Simulation summary

At the r²SCAN level, NbPd2 (space group Immm, orthorhombic) (+3% uniaxial strain along [100]) shows a longest distance from Pd to its first shell of neighbours of 2.916 Å and a mean transverse strain of -1.005 %.